{"compound": "CaMg5Se6", "space_group": "C2/m", "system": "neutral Mg-site vacancy (V_Mg) (site 2 of 3), vs. pure elements, 36 atoms/cell", "method": "DFT-LDA", "remark": "doubtful: it includes the strain energy of another functional's geometry", "defect formation enthalpy ΔH_f [eV]": 4.57}